DFT results

Crystal	Symmetry	Case	Functional	Remark	Result
LaErO3	Pnma	-	DFT-PBEsol	-	static dielectric constant (at 0 K) 37.4
nitrogen-on-oxygen substitutional defect in amorphous indium-gallium-zinc oxide (In:Ga:Zn molar ratio of 4:2:3)	-	at an O site originally bonded to Ga at 1.80 Å, Zn at 1.89 Å, In at 2.14 Å	hybrid DFT (HSE06)	a learned potential made the glass; not checked against measurements, and a related check on crystals missed; one site in one model	(-/+) transition level above the valence band 1.34 eV
Ti at the Σ5 (210)[001] symmetric tilt grain boundary in fcc Cu	-	substituting for Cu, 3.5 solute atoms per nm²	PBEsol + Landauer transport	the same calculation in r2SCAN missed its lab check on pure metals' clean boundaries; the solute changed the boundary's structure; may not be converged	solute-induced increase in specific grain boundary resistance 0.345 fΩ m²; resistance-area product 0.484 fΩ m²; mean electron reflection probability 36.0 %; G/A (Landauer) 0.7429 ×10¹⁵ S/m²
reaction Ir(MeCp)(chd)* → Ir(cyclo[C(CH2)CHCHCHCH])(chd)* + H* on Ir(111) precovered with 7.4 O per nm²	-	1.61 nm² cell, chd: 1,3-cyclohexadiene	harmonic transition-state theory on r2SCAN+rVV10//rev-vdW-DF2	the same calculation in rev-vdW-DF2 missed its lab check on clean surfaces' barriers; an adsorbed state may be short-lived; the barrier may be too high, as the path starts above the reactants' lowest state; may be too fast, as any rise to the separated fragments isn't counted	log10 k_fwd (s⁻¹) at 200 °C 2.2; log10 k_fwd (s⁻¹) at 300 °C 4.1; log10 k_fwd (s⁻¹) at 400 °C 5.4
adsorbate-free Ru(0001) against model SiOCH (methylated a-SiO2, 2.8 Si-bound CH3 and 1.4 OH per square nanometre)	-	initial uptake of tricarbonyl(trimethylenemethane)ruthenium after the inhibitor CF3COOH (100 Pa; a full layer wherever it stays), precursor at 10 Pa	transition-state theory on optB88-vdW//r2SCAN+rVV10 (no better than guessing on published processes)	r2SCAN+rVV10 missed its lab check on sticking probabilities; first steps on ideal surfaces, not a film's selectivity; one patch of a glass that a learned potential made; the slab may have a lower form; this approach missed its lab check on selectivity	base-10 logarithm of the uptake rate on Ru(0001) relative to SiOCH at 150 °C -27.7
alpha-trisilicon tetranitride	-	silicon-site lithium, on the 6c site with 4 N neighbours at a mean 1.74 Å, in the growth that favours it most, with chemical potentials relative to the elements of -1.62 eV for Li and -1.6 eV for Si	r2SCAN with HSE06 band edges + a polaron self-interaction correction	not checked against measurements	energy of formation for net charge -2 with the electron chemical potential at the VBM 10.47 eV
OH-terminated amorphous SiO2 (4.1 OH nm⁻²)	-	reaction Mo(CO)6 → Mo(CO)5* + CO at a full inhibitor layer of 1,2,4-triazole (bound by triazole + OH* → C2H2N3* + H2O; 3.4 per nm²), 1.45 nm² cell, gas at 10 Pa	transition-state theory on ωB97M-V//r2SCAN+rVV10	not checked against measurements; one patch of a glass that a learned potential made; the slab has a lower form; with estimated vibrations	base-10 logarithm of the unimolecular rate constant from the adsorbed state in s⁻¹ at 250 °C -3.5
Co at the Ru(0001)/N-terminated WC-type TaN(0001) coincidence interface	-	one solute atom per 1.01 nm², matched at 16:13 surface cells, rotated by 13.9°, TaN strained by 2.2% and 2.2%	DFT-PBEsol	not checked against measurements; an idealized interface, with no sites tried inside the TaN	min E_seg vs. substitutional solute in bulk Ru (E_seg < 0: segregation favored) -0.28 eV
titanium disilicide	Cmcm	silicon-site phosphorus, the 4c Si site whose nearest neighbor is Si at 2.38 Å	RPBE + defect scattering theory	not checked against measurements	Δρ_0,avg/c in the dilute limit 3.18 μΩ cm per at.%
Ta-substituted SnO2 (P42/mnm, Sn-site dopant fraction x = 6.25%, N_Ta = 1.7×10²¹ cm⁻³)	-	periodic array of neutral dopants, at the undoped r2SCAN lattice, no spin-orbit coupling	LAK on r2SCAN geometries	the same calculation in HSE06 missed its lab check; dopant states pin the Fermi level, so the carrier count is an estimate	computed change in the gap between the host-like VBM and CBM on doping 0.168 eV
Al3Ru2	I4/mmm	interstitial oxygen diffusion, in the fastest direction, within the (001) plane, under 1 bar of O2, as if the solution stayed dilute and no compound formed	r2SCAN+rVV10 + harmonic transition-state theory on rescaled r2SCAN geometries and vibrations	not checked against measurements; beyond the dilute limit, so only a formal value	log10 permeability in atoms/(m·s) at 100 °C 30.2; log10 permeability in atoms/(m·s) at 400 °C 24.7; log10 permeability in atoms/(m·s) at 800 °C 22.2
amorphous multicomponent oxide with In, Ga and Zn cations in a mole ratio of 1:1:2	-	nearest metal to an H on metal at an O vacancy holding one H (charge -1; with two electrons trapped on metals)	HSE06 on r2SCAN geometries	such values missed their lab check; a learned potential made the glass; most sites may ionize in a larger cell; most sites include a lasting rearrangement of the glass; most sites are probably less stable than at charge +1	zinc-67 quadrupolar coupling magnitude C_Q averaged across 7 sites where the atom is zinc 23.5 MHz; smallest absolute ⁶⁷Zn quadrupole coupling constant C_Q among 7 sites occupied by Zn 16.4 MHz; greatest magnitude of C_Q = e²qQ/h for ⁶⁷Zn among 7 sites where the species is Zn 37.8 MHz; 1σ width of the distribution of zinc-67 quadrupolar coupling (C_Q) magnitudes over 7 Zn sites 7.3 MHz
zinc-blende aluminum monophosphide	-	phosphorus-site germanium, charge -1, no free-carrier scattering	HSE06 (partly with r2SCAN force constants) + T-matrix and Boltzmann transport	the same calculation in r2SCAN missed its lab check on dopants that give free carriers; the defect's scattering is probably a little low	phononic thermal conductivity at 300 K with 1 × 10¹⁷ defects per cubic centimeter 105 W/m·K; phonon heat conductivity for 1 × 10¹⁸ defects per cubic centimetre at 300 K 104 W/m·K; phonon thermal conductivity at 300 K and a defect density of 1 × 10¹⁹ cm⁻³ 92.8 W/m·K; lattice heat conductivity for 1 × 10²⁰ defects per cubic centimetre at 300 K 57.7 W/m·K; lattice thermal conductivity at 300 K for a defect concentration of 1 × 10²¹ cm⁻³ 23.5 W/m·K
isolated slab with 6 metal-atom layers built from bulk P21/c ZrO2 in the (100) orientation	-	with 4 H2O taken up on each face per 28 Å² cell	r2SCAN+rVV10	not checked against measurements; some molecules are loosely bound and turn easily; sensitive to the arrangement of H	average net cation charge from Bader analysis in cation layer 1, counted from the termination with the higher vacuum level 2.69 e; average net cation charge from Bader analysis in cation layer 2, counted from the termination with the higher vacuum level 2.68 e; average net cation charge from Bader analysis in cation layer 3, counted from the termination with the higher vacuum level 2.67 e; average net cation charge from Bader analysis in cation layer 4, counted from the termination with the higher vacuum level 2.67 e; average net cation charge from Bader analysis in cation layer 5, counted from the termination with the higher vacuum level 2.68 e; average net cation charge from Bader analysis in cation layer 6, counted from the termination with the higher vacuum level 2.69 e
the sixth intermediate in the aqueous cleavage of the Si-N bond of Si(NH2)F2-NH2 (a cluster model of silicon nitride) by water (helped by H3PO4)	-	3 further explicit waters, etchant at 1 mol/L, associative path; at this point: adduct	B3LYP-D4/C-PCM	-	Si(central)–N(leaving) bond length 1.932 angstrom
aqueous [Co(NH3)2(OH)(H2O)3]⁺	-	octahedral, quartet	B3LYP-D4/C-PCM with no outer waters	-	oxygen–hydrogen bond length for the most positive hydrogen 0.970 angstrom; ZPVE 420.2 kJ mol⁻¹; number of atoms directly bonded to the cobalt atom 6